Simulation summary

We ran rev-vdW-DF2 on the (10-10) surface of Ge3Si in P63mc (13.7 Å film, hydrogen-capped) and found that its conduction band minimum below the vacuum level is 3.42 eV.

When tetragonal ScSn$_{2}$ in No. 141 is calculated with optB86b-vdW, the N(E) within ~0.4 eV of E$_{F}$ is 0.486 states/eV per atom.

When tetragonal HfZr$_{3}$N$_{4}$ in No. 139 is calculated with DFT-PBE, the N(E) within ~0.4 eV of E$_{F}$ is 0.330 states/eV per atom.

When rhombohedral CaMg in No. 166 is calculated with PET-OMat-S (machine-learned potential), the cell volume per atom is 32.6 Å3/atom.

When a (110) slab of PtFe (about 8 Å thick, with Mn for the outermost Fe) is calculated with DFT (LDA), the N(E) within ~0.2 eV of E$_{F}$ is 0.993 states/eV per atom, the degree of spin polarisation around E$_{F}$ is -24.99 % and the maximum local spin moment is 3.810 μB.

When β-tin in No. 141 is calculated with optB86b-vdW, the N(E) within ~0.2 eV of E$_{F}$ is 0.466 states/eV per atom and the mean magnitude of the group velocity on the Fermi surface is 12.89 10⁵ m/s.

When monoclinic InAlS$_{2}$O in No. 5 is calculated with MACE-MPA-0 (machine-learned potential), the bulk modulus K is 69 GPa.

When rhombohedral Hf$_{5}$CN$_{4}$ in No. 166 is calculated with DFT-PBEsol, the unit-cell edge length a is 3.197 angstrom and the cell parameter along the c axis is 39.01 angstrom.

When fluorite-type AuGa$_{2}$(111) (10.7 Å film) is calculated with PBE+D3(BJ), the work function is 4.20 eV.

When a $\mathrm{V_{Mg}}$[0] center (site 2 of 4) in triclinic Mg$_{4}$SnGeSi$_{2}$N$_{8}$ in No. 1 (32-atom cell, from the pure elements) is calculated with r2SCAN+rVV10 (remark: doubtful: it includes the strain energy of another functional's geometry), the formation energy E$_{f}$ is 7.07 eV.

When a nanosheet of rhombohedral indium monoselenide in No. 160 (1 layer) is calculated with rSCAN, the E$_{vac}$ − E$_{VBM}$ is 6.35 eV.

We ran DFT-PBEsol on tetragonal Cu$_{2}$GaBS$_{4}$(100) in No. 82 (7.6 Å film) and found that its average nearest-neighbor distance ⟨d$_{NN}$⟩ is 2.014 angstrom, its slab thickness d between the centres of the outermost atoms is 7.703 angstrom and its smallest interatomic separation is 1.800 angstrom.